Calculated properties

r2SCAN+rVV10 gives Ni single atom on suspended monolayer h-BN containing a four-atom vacancy cluster (N + 3 nearest neighbours) (remark: not checked against measurements; leaving the opening costs more) a permeation barrier across the sheet, referenced to the landing site of 0.05 eV.
PBE0-D3(BJ)//ωB97X-D3(BJ) gives the polar dissociation of gaseous SiH<sub>3</sub>(NC<sub>4</sub>H<sub>8</sub>) under electron impact (negative ion: SiH<sub>3</sub>⁻, positive ion: rearranged NC<sub>4</sub>H<sub>8</sub>⁺) (ligand: pyrrolidino) (remark: not checked against measurements) a thermodynamic energy threshold E<sub>thr</sub> at 0 K of 7.54 eV.
r2SCAN+rVV10 gives a free-standing (110) film of 7 cation layers cut from zinc blende (F-43m) GaN (4.5 x 4.5 x 4.5 Å reference cell for hkl, uncovered surfaces) (remark: not checked against measurements) an E<sub>surf</sub> (mean of both faces) of 2.3 J/m2, an E<sub>rel</sub> (ref. bulk WZ, P63mc) of 590.2 meV per cation, an energy of the crystal that it was cut from relative to the bulk wurtzite (P63mc) phase of 13.6 meV per cation and an absolute value of the vacuum-level discontinuity across the film of 0.00 eV.
HSE06 predicts that a C vacancy near the interface of SiO2 on 4H-SiC(11-20) (5.3 Å into the 4H-SiC from interface 2, at a site bonded to 4 Si) (remark: one site in one model; shallow levels aren't counted) has a stable charge state at the VBM of 4H-SiC of 2 e and an equilibrium charge state at E<sub>F</sub> = E<sub>C</sub> in 4H-SiC of -2 e.
ωB97M-V//ωB97X-D3(BJ) predicts that the gas-phase ion-pair formation e⁻ + SiMeCl3 → SiMeCl2⁺ + Cl⁻ + e⁻ (remark: not checked against measurements) has a thermodynamic energy threshold E<sub>thr</sub> at 0 K of 8.43 eV.
r²SCAN predicts that P on Ga's site in beta-Ga2O3 (space group C2/m) (charge +2, at a 4-fold site of Ga, Cs symmetry) has an average distance between the defect P atom and 4 neighboring O atoms of 1.557 angstrom and a total magnetic moment (spin contribution) of 0 Bohr magnetons.
r2SCAN+rVV10 gives a Cl atom (in Cl4Nb; bonded to Nb; one of 2 alike) of reacted NbCl5 (split into Cl4Nb (on Al and O) and Cl (on Al)) on bare α-Al<sub>2</sub>O<sub>3</sub> (0001) substrate (adsorbate coverage of 0.73 per nm²) (remark: other products may be lower) a chlorine–niobium bond length of 2.32 angstrom and a height z (z = 0 at the top heavy atom of the adsorbate-free surface) of 3.2 angstrom.
r2SCAN+rVV10 predicts that an inhibitor layer of phenol (bound by phenol → C6H5O* + H*, opening a bond of the surface) on amorphous Si<sub>3</sub>N<sub>4</sub>, surface groups: 4.3 NH<sub>2</sub>/nm² + 4.3 NH/nm² (lateral cell area 1.16 nm², 0.9 molecules per square nanometre) (remark: one patch of a glass that a learned potential made; sensitive to the site; the slab has a lower form) has a mean oxygen-silicon bond length to the surface of 1.68 angstrom, a mean Bader charge of the largest adsorbed fragment of a molecule of -0.87 e and a dipole moment change per cell with respect to the uninhibited surface (positive end outward = positive) of -0.12 e Å.
transition-state theory on ωB97M-V//r2SCAN+rVV10 predicts that the reaction O-H* + Ru(tmm)(CO)3 → O-Ru(CO)3(tmm·H)* (Ru(tmm)(CO)3 = tricarbonyl(trimethylenemethane)ruthenium) on a-WO<sub>3</sub> with 4.1 OH/nm² (W native oxide model) (1.46 nm² supercell, gas pressure 10 Pa) (remark: r2SCAN+rVV10 missed its lab check on sticking probabilities; one patch of a glass that a learned potential made; the product can fall back, so it assumes a further step that takes 1 s) has a log10 of the net rate per site in s⁻¹ at 150 °C, for this reaction in the absence of competing ones of -2.5, a log10 of the net rate per site in s⁻¹ at 250 °C, for this reaction in the absence of competing ones of -3.3, a log10 of the net rate per site in s⁻¹ at 350 °C, for this reaction in the absence of competing ones of -4.9 and a log10 of the net rate per site in s⁻¹ at 450 °C, for this reaction in the absence of competing ones of -6.2.
CCSD(T)//ωB97X-D3(BJ) gives the gas-phase ion-pair formation e⁻ + IrMeCl2 → IrCl2⁻ + CH3⁺ + e⁻ (remark: not checked against measurements) a thermodynamic energy threshold E<sub>thr</sub> at 0 K of 9.10 eV.
HSE06-D3(BJ)//r2SCAN+rVV10 with a CCSD(T) cluster correction gives the etch step (*O)3Si(CH3) + HF(g) + NH3(g) → (*O)2SiF(CH3) + *OH + NH3(g) (HF breaking the Si-O back bond, with NH3 as the proton's relay) on amorphous SiO2 with 4.1 Si-CH3 per nm² (at the Si that starts bonded to O at 1.61, O at 1.64, O at 1.66 and C at 1.84 Å, whose 1.66 Å bond breaks, 1.45 nm² cell) (remark: not checked against measurements; one patch of a glass that a learned potential made; one site of one small amorphous model) an E<sub>coads</sub> (both molecules before reaction, negative when bound) of -1.07 eV.
r²SCAN predicts that a substrate-free layer, 0.19 nm thick, parallel to the (100) plane of Mo<sub>3</sub>Al (space group Pm-3n) (1 atomic layer, both faces Al/Mo-terminated) (remark: not checked against measurements; magnetic here, unlike the bulk, perhaps spuriously) has a formation energy per atom relative to the bulk compound at 0 K (chemical potential of excess atoms taken from aluminum metal) of 2.732 eV per atom and an excess energy per unit nominal surface area at 0 K with metallic aluminum as the reference for surplus atoms of 2.68 J/m2.
r2SCAN on HSE06 geometries predicts that the Al<sub>Hf</sub>–H<sub>i</sub> complex in monoclinic HfO<sub>2</sub> (space group P2<sub>1</sub>/c) (charge +1, spin 1/2, about C1 symmetry, nucleus: O with 3 Hf at 2.05 to 2.15 Å, 2.61 Å from the atom with the most spin) (remark: a lower, rearranged state exists) has a Voronoi spin population of the atom of 0.104 electrons.
r2SCAN ΔSCF on r2SCAN+rVV10 geometries predicts that a C atom (bonded to H and 2 C, and to Ir of the surface) of intact adsorbed (1,3-cyclohexadiene)(methylcyclopentadienyl)iridium on clean (111) surface of iridium (adsorbate coverage of 0.98 per nm²) (remark: its lab check passed, but had no case like this; partly dissociated, with a bond stretched by over 18%) has an E<sub>B</sub>(C 1s) (E<sub>F</sub> = 0, calibrated to one experimental line) of 283.84 eV.
HSE06 on r2SCAN geometries gives a Zn atom (neighbours O at 1.92, 1.95 and 1.99 Å; H at 1.71 Å; nearest metal In at 3.21 Å; 1.71 Å from the defect) at interstitial H (charge -1; as H on metal; nearest metals Zn at 1.7 Å, In at 1.9 Å, In at 2.9 Å, Zn at 3.1 Å and In at 3.5 Å) in amorphous indium gallium zinc oxide with an atomic ratio of In:Ga:Zn = 5:1:3 (remark: such values missed their lab check; a learned potential made the glass; usually not the lowest form at this charge; includes a lasting rearrangement of the glass) a ⁶⁷Zn quadrupole coupling C_Q (eQV_zz/h) of -13.6 MHz and an EFG tensor asymmetry of 0.76.
PBE0-D3(BJ)//ωB97X-D3(BJ) gives gaseous SnH3(NEt2) (name: (diethylamido)trihydridotin) (remark: not checked against measurements) an ionization energy without geometry relaxation of 7.69 eV and a first adiabatic ionization energy of 7.13 eV.
HSE06//r2SCAN+rVV10 gives H/Ge(100), coverage 3.1 H nm⁻², adsorbed on the clean p(2×2) buckled-dimer reconstruction (cell area 1.28 nm²) (remark: r2SCAN+rVV10 missed its lab check on level shifts) a valence band maximum of the slab relative to vacuum of -5.10 eV and a conduction band minimum of the slab relative to vacuum of -4.18 eV.
rev-vdW-DF2 with HSE06 band edges predicts that O<sub>Si</sub> in diamond cubic Si (space group Fd-3m) (each chemical potential set to the energy per atom of the pure element) (remark: not checked against measurements) has a formation energy with the Fermi level at midgap of -0.78 eV and an energetically most favorable charge state, Fermi level halfway between VBM and CBM of 0.00 e.
LDA predicts that a bilayer of α-In2Se3-type Ga2Se3 (fourfold side down) on α-In2Se3-type Ga2Se3 (fourfold side up) midway between AcBbA BaAcB and AcBbA CbBaC stacking (site letters run upward through the stack, cations lowercase and anions uppercase) (remark: not checked against measurements) has an energy relative to AcBbA BaAcB stacking of 13.54 meV per unit cell and a van der Waals gap (distance between facing atomic planes) of 3.237 angstrom.
binary-encounter-Bethe (BEB) theory on Hartree-Fock orbitals with an ωB97M-V threshold gives gaseous Si(CF3)2 (name: bis(trifluoromethyl)silicon) (remark: not checked against measurements) a total electron-impact ionization cross section at the peak of 10.8 Å² and an electron energy at the peak of the ionisation cross section of 112 eV.
HSE06 gives O vacancy close to the Si(001)/Si<sub>2</sub>N<sub>2</sub>O interface (1.8 Å from interface 2 in a-Si<sub>2</sub>N<sub>2</sub>O, coordinated by 2 Si) (remark: one site in one model; shallow levels aren't counted; a lower state of another sort isn't counted) an equilibrium charge state at E<sub>F</sub> = E<sub>VBM</sub> of Si of 2 e and a q at E<sub>F</sub> = E<sub>CBM</sub> of Si of 0.00 e.
harmonic transition-state theory on rev-vdW-DF2 predicts that the carbon-depositing step CH<sub>3</sub>CC* → CH<sub>3</sub>C* + C* on the (111) face of rhodium (remark: this method missed its lab check on barriers) has a base-10 logarithm of the forward reaction rate constant in s⁻¹ at 200 °C of 5.2, a base-10 logarithm of the forward reaction rate constant in s⁻¹ at 300 °C of 6.5, a base-10 logarithm of the forward reaction rate constant in s⁻¹ at 400 °C of 7.4 and a log10 of the reverse rate constant in s⁻¹ at 300 °C, per site at unit coverages of 1.6.
ωB97M-V without VV10//ωB97X-D3(BJ) gives gaseous WOF4(AsH3) (name: (arsine)tetrafluorooxotungsten) a dipole moment of 3.71 D.
PBE0-D3(BJ)//ωB97X-D3(BJ) predicts that dissociative electron attachment to gas-phase FeOBr yielding FeBr⁻ + O (remark: not checked against measurements) has a thermodynamic energy threshold E<sub>thr</sub> at 0 K of 2.88 eV.